{"formula": "surface decomposition of CH3CHC* to CH2CHC* + H* on the Al termination of RuAl(100)", "xc": "r²SCAN+rVV10//rev-vdW-DF2", "remark": "the same calculation in rev-vdW-DF2 missed its lab check", "forward barrier E_a,fwd, referenced to the adsorbed reactant [eV]": 1.21}
{"formula": "the reaction CH3CH2OH* → CH3CH2O* + H* on Mo(110) precovered with 10.7 F per nm²", "case": "1.12 nm² cell", "xc": "optB88-vdW//rev-vdW-DF2", "remark": "the same calculation in rev-vdW-DF2 missed its lab check on clean surfaces' barriers; the layer has a lower arrangement that the search missed; the barrier may be too high, as the path starts above the reactants' lowest state", "forward barrier E_a,fwd, referenced to the adsorbed reactant [eV]": 0.89, "reverse activation barrier from the separately adsorbed products [eV]": 1.95, "change in apparent activation energy relative to the clean surface, both measured from the gas phase [eV]": 0.22}
{"formula": "reaction SiCH3* → CH3* + Si* on Si-terminated tetragonal MoSi2(112)", "xc": "RPBE//rev-vdW-DF2", "remark": "the surface itself rearranges", "forward barrier E_a,fwd, referenced to the adsorbed reactant [eV]": 1.05}
{"formula": "CH3N_ad → CH3_ad + N_ad on Al-terminated γ-TiAl (110)", "xc": "RPBE//rev-vdW-DF2", "forward barrier E_a,fwd, referenced to the adsorbed reactant [eV]": 1.06}
{"formula": "the reaction CH3F* → CH3* + F* on Ru(0001)", "xc": "rev-vdW-DF2", "remark": "this method missed its lab check", "forward barrier E_a,fwd, referenced to the adsorbed reactant [eV]": 1.32, "transition-state energy referenced to the vapor-phase reactant [eV]": 1.04}
{"formula": "loss of one I atom from adsorbed AlClI to the Al/Ni-terminated NiAl(110) surface, leaving AlCl* and I*", "xc": "optB88-vdW//rev-vdW-DF2", "remark": "the same calculation in rev-vdW-DF2 missed its lab check", "forward barrier E_a,fwd, referenced to the adsorbed reactant [eV]": 0.35}
{"formula": "elementary step *SiCl2F → *SiClF + *Cl on the Ni/Si-terminated (010) facet of NiSi in the cell setting with b < a < c", "xc": "RPBE//rev-vdW-DF2", "forward barrier E_a,fwd, referenced to the adsorbed reactant [eV]": 0.28}
{"formula": "surface decomposition of CH2N* to CH2* + N* on the Si termination of Mo3Si(110)", "xc": "RPBE//rev-vdW-DF2", "forward barrier E_a,fwd, referenced to the adsorbed reactant [eV]": 1.50}